Simulation summary

1. hydroxyl-covered anatase TiO₂(001) with a terminal OH density of 4.7 × 10¹⁴ cm⁻², Ti atom (in F3Ti; bonded to 3 F, and to 2 O of the surface) of the adsorbed product of the step O-H* + TiF4 → O-TiF3* + HF, adsorption density 0.78 nm⁻²: HSE06 ΔSCF on r2SCAN+rVV10 geometries (remark: its lab check passed, but had no case like this; the real surface's full reconstruction is left out; its calibration, in a metal, may not carry over; the product may have lower forms; less sure, as electrons probably drifted into a level that the hole pulls down; less sure for a transition metal in a compound) Ti 2p3/2 binding energy (referenced to the vacuum level of the adsorbate-free surface, calibrated to one measured line) 464.44 eV
2. amorphous Ga-Zn mixed oxide with a molar Ga-to-Zn ratio of 2:1, O atom (bonded to 2 Ga and 1 Zn; 3.19 Å from the defect) at interstitial H (charge +1; as a hydroxyl; nearest metals Ga at 2.3 Å, Ga at 2.5 Å, Ga at 2.5 Å, Ga at 2.7 Å and Zn at 2.8 Å): r²SCAN (remark: not checked against measurements; a learned potential made the glass; includes a lasting rearrangement of the glass; without the cell's charged background, about 0.2 eV higher per unit of positive charge; with the core hole its sign may differ) initial-state oxygen 1s core-electron binding energy minus its mean value in the film without defects 0.08 eV, defect-induced initial-state shift in the O 1s binding energy of the same atom -0.03 eV
3. aqueous conversion of [Fe(C3H2O4)2(H2O)2]²⁻ (octahedral, quintet, ligand bound by 4 carboxyl O) to [Fe(C3H2O4)2]²⁻ (tetrahedral, quintet, ligand bound by 4 carboxyl O), balanced by liquid water; ligand, in any protonation state: malonate: PBE0-D3(BJ)/SMD//B3LYP-D4 with no outer waters (remark: not checked against measurements) standard-state Gibbs free energy change (25 °C) 5.4 kJ/mol
4. silicon-doped diamond (Fd-3m, 0.781% of C sites substituted, 1.4×10²¹ cm⁻³), regularly spaced neutral dopants, constrained to the pristine r2SCAN cell, no SO coupling: r²SCAN (remark: the same calculation in HSE06 missed its lab check) computed doped-minus-undoped band gap difference using the host-like band edges -0.094 eV